GAM gives the Ba2Rh2Zn(11-20) surface in R-3m (6.7 Å film) an electronic DOS in a window of about ±0.2 eV centered on the Fermi energy of 0.750 states/eV per atom.
PET-MAD-S 1.6 (machine-learned potential) predicts that a neutral platinum-on-tungsten antisite in Nb6WPt in I4/mmm (32-atom cell, from the pure elements) has an E_form of -1.58 eV.
PBEsol gives Cu3Au-type PtCu3 an electronic DOS in a window of about ±0.4 eV centered on the Fermi energy of 0.508 states/eV per atom.
HSE06 predicts that the BaIr8P4(110) surface in I4/m (7.3 Å film) has an electronic DOS in a window of about ±0.2 eV centered on the Fermi energy of 0.266 states/eV per atom.